Calculated properties

## tetragonal Al3AgNi2 (110) (P4/mmm), 4.1 Å film
r²SCAN+rVV10 results
workfunction: 4.64 eV

## AuBi2Sb (R-3m), (10-10) surface, 11.2 Å film
DFT-r2SCAN results
workfunction: 4.39 eV

## rhombohedral AlCuAg2Sc4 (11-20) (R-3m), 4.7 Å film
DFT-PBEsol results
workfunction: 3.64 eV

## IrRuBaAs2, (100) thin film, about 8 Å thick
MGGAC results
workfunction: 3.93 eV

## BaAg2Al2 (P4/nmm), (100) surface, 9.2 Å film
DFT-r2SCAN results
workfunction: 3.32 eV

## rhombohedral ZnNiPd2Sc4 (11-20) (R-3m), 11.5 Å film
DFT-r2SCAN results
workfunction: 3.55 eV

## monoclinic Zn3Ag2Au6 (100) (C2/m), 9.2 Å film
r²SCAN+D4+SOC results
workfunction: 4.60 eV

## PdAgSn2, (11-20) film, about 10 Å thick, with Sb for the outermost Sn
DFT-r2SCAN results
workfunction: 4.70 eV

## Zr3Ti2Zn, (110) film, about 9 Å thick, with Hf for the outermost Ti
DFT-r2SCAN results
remark: doubtful
workfunction: 3.97 eV

## tetragonal Ru5CrSi4 (101) (P4/mmm), 8.5 Å film
MS0 results
remark: not the ground state; doubtful
workfunction: 4.30 eV

## orthorhombic Fe2LaPN (100) (Cmcm), 3.7 Å film
AM05 results
workfunction: 3.00 eV

## Sc3Ru3BP2 (P-62m), (10-10) surface, 5.6 Å film
r²SCAN+SOC results
workfunction: 3.59 eV